Simulation summary

formula  symmetry  case  theory  remark  result
tetragonal Ru$_{2}$Al$_{3}$  I4/mmm  vacancy-mediated migration of Ca, on Al's site, paired with a vacancy of Al  r²SCAN  -  Bader charge on Ca in the most stable configuration 1.15 e; local magnetic moment on Ca in the most stable configuration 0 Bohr magnetons; defect-induced volume change upon relaxation, lowest-energy state 3.8 Å³; nearest calcium-ruthenium separation in the lowest-energy state 2.65 Å; nearest calcium-aluminum separation in the lowest-energy state 2.73 Å
amorphous indium zinc oxide with an atomic In:Zn ratio of 2:1  -  O atom (bonded to 1 In and 2 Zn; to 2 In and 2 Zn without the defect; 2.11 Å from the defect) at an O vacancy holding two H (charge 0; as two H on metals; the missing O was bonded to 1 In and 2 Zn; nearest metals Zn at 2.0 Å, In at 2.1 Å, Zn at 2.3 Å, In at 3.4 Å and In at 3.4 Å)  r²SCAN  not checked against measurements; a learned potential made the glass; with the core hole its sign may differ  initial-state O 1s core-level binding energy shift relative to the O average in the defect-free film -0.57 eV; initial-state O 1s core-level binding energy shift relative to the same atom in the defect-free structure -0.52 eV
amorphous In-Zn oxide (In:Zn = 1:2)  -  O atom (bonded to 1 In and 3 Zn; 2.90 Å from the defect) (the lower in coupling of 2 such) at an O vacancy holding two H (charge +2; as one H on metal and a hydroxyl; the missing O was bonded to 1 In and 3 Zn; nearest metals Zn at 1.9 Å, Zn at 2.0 Å, In at 2.2 Å, Zn at 2.2 Å and Zn at 2.8 Å)  HSE06 on r2SCAN geometries  such values missed their lab check; a learned potential made the glass; the sign means little, as η is near 1  C_Q (e²qQ/h) of ¹⁷O -1.61 MHz
Ge(100)-(2×1) with 0.5 ML OH and 0.5 ML H (one of each on every dimer, OH all on one side of the row)  -  band of the scissor of CH2 bonded to C and N (mixed with the antisymmetric deformation of CH3 bonded to C; antisymmetric deformation of CH3 bonded to N; 3 modes per cell) at the reacting site after the step O-H* + Hf(NEtMe)4 → O-Hf(NEtMe)3* + HNEtMe, 1.3 nm² cell  rev-vdW-DF2  not checked against measurements; the product may have lower forms  out-of-plane IR intensity per cell 0.6 km/mol
periodic bulk crystal of LaF$_{3}$  P-3c1  etch reaction LaF3(s) + 3 NH3(g) → La(NH2)3(g) + 3 HF(g)  RPBE//r2SCAN+rVV10  only r2SCAN+rVV10 has a lab check's verdict  ΔE$_{rxn}$ per atom removed (overall reaction) 7.08 eV
hydroxylated monoclinic HfO2(-111), with 2.3 terminal OH and 2.3 bridging OH per nm²  -  reaction O-H* + BH3 → O-BH2* + H2 (first ligand exchange), 1.31 nm² cell  transition-state theory on RPBE//r2SCAN+rVV10  r2SCAN+rVV10 missed its lab check on barriers; other bonds change too  log10 of the first-order rate constant in s⁻¹ for barrier crossing from the adsorbed state at 100 °C 7.9; log10 of the first-order rate constant in s⁻¹ for barrier crossing from the adsorbed state at 200 °C 9.2; log10 of the first-order rate constant in s⁻¹ for barrier crossing from the adsorbed state at 300 °C 10.0; log10 of the first-order rate constant in s⁻¹ for barrier crossing from the adsorbed state at 400 °C 10.6
amorphous Si$_{2}$N$_{2}$O with NH$_{2}$, OH and NH at 1.7, 3.4 and 3.4 per nm² respectively  -  recoil ejection of Si(NH2) from the surface, kick along the outward normal to the group Si(NH2) as a whole, which has 2 Si-O and 1 Si-N bonds to the surface and whose Si lies 2.33 Å below the highest atom, 1.18 nm² cell at 0 K, one trajectory after a recoil of 21.56 eV  r2SCAN molecular dynamics  a learned potential made the glass  potential energy gained by the system at time 5.59 fs 2.94 eV; potential energy gained by the system at time 11.47 fs 7.78 eV; potential energy gained by the system at time 19.14 fs 11.64 eV; potential energy gained by the system at time 29.23 fs 13.87 eV; potential energy gained by the system at time 39.73 fs 15.04 eV; potential energy gained by the system at time 51.73 fs 15.05 eV
(0001) surface of β-Si$_{3}$N$_{4}$ with 6.0 NH$_{2}$ nm⁻² and 6.0 NH nm⁻²  -  etch step (*N)SiF3 + HCl(g) + H2O(g) → *NH + H2O(g) + SiClF3(g) (HCl breaking the last Si-N back bond, with H2O as the proton's relay; once the site has reacted with 2 HF; the site also has a dative bond), 1.50 nm² cell  r2SCAN+rVV10  this method missed its lab check on barriers; a higher saddle may lie on the way; other bonds change too; the reference surface relaxed to a lower form; the saddle covers only a later part of the step  activation barrier relative to the adsorbed state 1.35 eV; energy of the TS referenced to the separated reactants -0.36 eV; highest overall barrier between any state and a later state, with the desorption step counted 1.71 eV